Co₃RuNi₄Si₄ (Pm) by MACE-MPA-0 (machine-learned potential) => Hill-averaged shear modulus GH 64.04 GPa, polycrystalline Young's modulus (Hill) 173.3 GPa, highest zone-center phonon frequency of the computed cell 388.8 cm⁻¹, excess enthalpy over a mechanical mixture of Pnma CoNiSi and Pnma RuNiSi 25.55 meV/atom, Poisson's ratio (Voigt–Reuss–Hill average) 0.353, longitudinal wave speed cL in a polycrystal 6.052 km s⁻¹
ordered InP₀.₆₂₅As₀.₃₇₅ (Cm) by GFN1-xTB (tight binding) => Hill-averaged shear modulus GH 20.63 GPa, polycrystalline Young's modulus (Hill) 55.67 GPa, Poisson's ratio (Voigt–Reuss–Hill average) 0.349, Vickers hardness HV from an empirical formula 3.115 GPa
MgCuP (P4/nmm) by WC => Hill-averaged shear modulus GH 47.05 GPa, polycrystalline Young's modulus (Hill) 121.8 GPa, C11 183.4 GPa, C12 28.22 GPa, C13 75.37 GPa
Sc2RuGeSi (C2/m) by PET-OMat-S (machine-learned potential) => Hill-averaged shear modulus GH 62.56 GPa, polycrystalline Young's modulus (Hill) 158.8 GPa, Poisson's ratio (Voigt–Reuss–Hill average) 0.269, longitudinal wave speed cL in a polycrystal 6.005 km s⁻¹, transverse sound velocity vt of the polycrystalline aggregate 3.377 km s⁻¹, elastic Debye temperature θD 429.6 K
Ca3MgHg4As4 (P1) by MACE-MPA-0 (machine-learned potential) => Hill-averaged shear modulus GH 11.73 GPa, polycrystalline Young's modulus (Hill) 31.92 GPa, highest zone-center phonon frequency of the computed cell 194.2 cm⁻¹, Poisson's ratio (Voigt–Reuss–Hill average) 0.360, longitudinal wave speed cL in a polycrystal 2.839 km s⁻¹, transverse sound velocity vt of the polycrystalline aggregate 1.327 km s⁻¹
Pd₅AgZn₄ (P4/mmm) by MACE-MPA-0 (machine-learned potential) => Hill-averaged shear modulus GH 36.49 GPa, polycrystalline Young's modulus (Hill) 99.75 GPa, C11 170.3 GPa, C12 88.13 GPa, C13 119.8 GPa, C33 130.6 GPa
Y4ZnPdAu2Al8 (Cm) by PET-MAD-S 1.6 (machine-learned potential) => Hill-averaged shear modulus GH 57.49 GPa, polycrystalline Young's modulus (Hill) 141.7 GPa, highest zone-center phonon frequency of the computed cell 355.7 cm⁻¹, excess enthalpy over a mechanical mixture of Amm2 Y₂PdAuAl₄ and Amm2 Y₂ZnAuAl₄ -3.929 meV/atom, Poisson's ratio (Voigt–Reuss–Hill average) 0.232, longitudinal wave speed cL in a polycrystal 5.175 km s⁻¹
Ti₅Co₆Ni (Immm) by EAM (force field) (remark: doubtful: it relaxed to a cell whose proportions differ from the given one's by over 8%) => Hill-averaged shear modulus GH 41.12 GPa, polycrystalline Young's modulus (Hill) 112.5 GPa, Poisson's ratio (Voigt–Reuss–Hill average) 0.368, longitudinal wave speed cL in a polycrystal 5.468 km s⁻¹, transverse sound velocity vt of the polycrystalline aggregate 2.496 km s⁻¹, elastic Debye temperature θD 350.4 K
Zn₄SnGeSi₂As₈ (P1) by PET-OMat-S (machine-learned potential) => Hill-averaged shear modulus GH 31.91 GPa, polycrystalline Young's modulus (Hill) 80.67 GPa, highest zone-center phonon frequency of the computed cell 376.7 cm⁻¹, excess enthalpy over a mechanical mixture of P1 Zn₂GeSiAs₄ and P1 Zn₂SnSiAs₄ 9.406 meV/atom, Poisson's ratio (Voigt–Reuss–Hill average) 0.264, longitudinal wave speed cL in a polycrystal 4.536 km s⁻¹
Ba6MoWO12 (R-3) by PET-MAD-S 1.6+D3(BJ) (machine-learned potential) => Hill-averaged shear modulus GH 24.30 GPa, polycrystalline Young's modulus (Hill) 67.08 GPa, C11 132.8 GPa, C12 70.53 GPa, C13 75.77 GPa, C33 129.9 GPa
SrInAlS₄ (P4/nbm) by DFT (PBEsol) => Hill-averaged shear modulus GH 19.86 GPa, polycrystalline Young's modulus (Hill) 50.45 GPa, C11 60.99 GPa, C12 18.67 GPa, C13 17.69 GPa, C33 108.4 GPa
ordered Zr₃Se₀.₅S₁.₅ (Amm2) by DFT (PBEsol) => Hill-averaged shear modulus GH 61.09 GPa, polycrystalline Young's modulus (Hill) 153.6 GPa, highest zone-center phonon frequency of the computed cell 310.5 cm⁻¹, excess enthalpy over a mechanical mixture of I4/mmm Zr₃Se₂ and I4/mmm Zr₃S₂ 12.88 meV/atom, Poisson's ratio (Voigt–Reuss–Hill average) 0.257, longitudinal wave speed cL in a polycrystal 5.472 km s⁻¹
Cr12Sn3Si (Fm-3) by MACE-MPA-0 (machine-learned potential) => Hill-averaged shear modulus GH 65.37 GPa, polycrystalline Young's modulus (Hill) 173.8 GPa, highest zone-center phonon frequency of the computed cell 361.7 cm⁻¹, excess enthalpy over a mechanical mixture of Pm3̄n Cr₃Si and Pm3̄n Cr₃Sn -11.05 meV/atom, Poisson's ratio (Voigt–Reuss–Hill average) 0.330, longitudinal wave speed cL in a polycrystal 5.685 km s⁻¹
ZrTi₃C₂Se₂ (P3m1) by DFT (PBEsol) => Hill-averaged shear modulus GH 125.1 GPa, polycrystalline Young's modulus (Hill) 302.2 GPa, C11 312.5 GPa, C12 85.90 GPa, C13 107.0 GPa
LaNiCu₂ (P6₃/mmc) by PET-OMat-S (machine-learned potential) => Hill-averaged shear modulus GH 21.99 GPa, polycrystalline Young's modulus (Hill) 60.63 GPa, C11 131.1 GPa, C12 88.08 GPa, C13 49.78 GPa, C33 120.5 GPa
ScGa₂CrO₆ (R3) by DFT (PBEsol) => Hill-averaged shear modulus GH 85.45 GPa, polycrystalline Young's modulus (Hill) 225.2 GPa, C11 343.7 GPa, C12 172.7 GPa, C13 135.4 GPa, C33 290.1 GPa